Computed values

## Co1 Ni2 Pt7 [P2/m], (001) surface
r²SCAN results
adsorption energy of whole H2O in r2SCAN: -0.31 eV

## B4 Co1 W4 [C2/m], (20-1) surface, treated as non-magnetic
r²SCAN results
surface energy: 3.5 J/m²